First-principles data

Compound & Symmetry & Method & Undoped carriers of each sign (300 K) [per cm³] & Undoped carriers of each sign (600 K) [per cm³] & Undoped carriers of each sign (900 K) [per cm³] \\
\hline
triclinic Sb$_{3}$SeS$_{3}$ & P$\bar{1}$ & HSE06 + SOC & 2.2e+21 & 2.2e+21 & 2.2e+21 \\
galena (PbS) & - & HSE06 + SOC & 1.1e+16 & 6.4e+17 & 3.6e+18 \\